First-principles data

compound & symmetry & case & method & remark & formation enthalpy [eV] \\
\hline
triclinic hafnium zirconium nitride HfZrN₂ & P1̄, no. 2 & V_{N}[0] (next to 4 Hf and 2 Zr), 32-atom supercell, referenced to the pure elements & rev-vdW-DF2 & doubtful: it includes the strain energy of another functional's geometry & 3.80 \\